Computed values

r2SCAN+rVV10//rev-vdW-DF2 gives the reaction HfCp2Cl2* + H* → HfCp2Cl* + HCl* on Si-terminated HfSi(210) (axes b < c < a) (remark: the same calculation in rev-vdW-DF2 missed its lab check; freeing the products takes more than this barrier; no saddle, and the path may rise further; a reactant or product has no intact minimum) a forward barrier on the proposed reaction coordinate, measured from the reactants adsorbed apart from each other of 1.72 eV.

r2SCAN+rVV10//rev-vdW-DF2 gives the reaction ScCl3* + SiH3* → ScCl2* + SiH3Cl* on Sc/Si-terminated ScSi(010) (axes c < a < b) (remark: the same calculation in rev-vdW-DF2 missed its lab check; no saddle was found on the path) a forward barrier on the proposed reaction coordinate, measured from the reactants adsorbed apart from each other of 2.45 eV.